DFT results

compound & symmetry & theory & result \\
\hline
Fe$_{2}$(O$_{2}$)F$_{5}$ & Imma & r²SCAN+U shifted to the HSE06 gap & refractive index at long wavelengths 2.47; refractive index at 589 nm 1.17 \\
Rb$_{5}$UO$_{6}$ & C2/m & DFT-r2SCAN & hole mass (at 7° from the normal to the ab plane) 6.2 m_e; hole mass (along b) 10 m_e; hole mass (at 7° from a) 12 m_e \\
Sc$_{3}$Pt$_{2}$AuIn$_{3}$ & P-62m & DFT-r2SCAN & field gradient Vzz (Pt) 38.1 ×10²¹ V/m²; field gradient's asymmetry (Pt) 0.00 \\
MnIr2Te6 & C2/m & r²SCAN + spin-orbit coupling & magnetic anisotropy constant 0.31 MJ/m³; magnetic anisotropy energy 0.43 meV per magnetic atom \\